Computed values

crystal & space group & theory & zero-point shift of the gap at a fixed lattice, with r2SCAN's phonons [meV] & shift of the gap at 300 K at a fixed lattice, with r2SCAN's phonons [meV] \\
\hline
monoclinic Na4MgSi2Se6 & C2 & r²SCAN's harmonic phonons & -272 & -487 \\
PbZrO4 & Cmmm & r²SCAN's harmonic phonons & -285 & -327 \\
pseudobrookite-type MgTi2O5 & - & r²SCAN's harmonic phonons & -529 & -572 \\